Computed values

1. Mg₃Zn₂Sn (P4/mmm): SOGGA formation energy from the elements -0.08 eV per atom
2. LuSc₂N (R-3m): rev-vdW-DF2 formation energy from the elements -0.99 eV per atom
3. Cd₄BeS₄Se (R3m): PBEsol formation energy from the elements -0.62 eV per atom
4. Li₂AgF₃ (Immm): r2SCAN formation energy from the elements -2.40 eV per atom
5. HfRuIrIn (F-43m): r²SCAN+rVV10 formation energy from the elements -0.73 eV per atom
6. Ga₂Te₅ (I4/m): PET-MAD-S 1.6+D3(BJ) (machine-learned potential) formation energy from the elements -0.30 eV per atom
7. LiAgIn₂Se₄ (I-4): MACE-MPA-0+D3(BJ) (machine-learned potential) formation energy from the elements -0.64 eV per atom
8. Sr₂Sn (Fm-3m): r2SCAN formation energy from the elements -0.74 eV per atom
9. TiSn₃S₅Se₃ (R3m): HSE06 formation energy from the elements -0.60 eV per atom
10. Ta₂NbAsP₂ (Amm2): PBEsol formation energy from the elements -0.92 eV per atom
11. W₄Ti₂C₃Si₃ (P3m1): PBEsol formation energy from the elements -0.25 eV per atom
12. TiNiCo₅ (P4/mmm): PBEsol formation energy from the elements 0.18 eV per atom
13. CdTi₂Mo (P4/mmm): HSE06 (remark: doubtful: it includes the strain energy of another functional's geometry) formation energy from the elements -0.11 eV per atom
14. BaHBr₂ (P2/m): PBEsol formation energy from the elements -1.80 eV per atom
15. B₄AlN₂As₃ (R3m): HSE06 formation energy from the elements -0.22 eV per atom
16. Mn₂FeCoHfZrSi₄ (P2): r2SCAN formation energy from the elements -0.59 eV per atom